ωB97M-V//ωB97X-D3(BJ) run on gaseous TiCl3(hfac), name: trichloro(hexafluoroacetylacetonato)titanium finished: C 2p share of the orbital emptied by vertical ionization = 51 %, O 2p share of the orbital emptied by vertical ionization = 34 %, Cl 3p share of the orbital emptied by vertical ionization = 10 %, root-mean-square radius of the orbital emptied by vertical ionization = 2.0 Å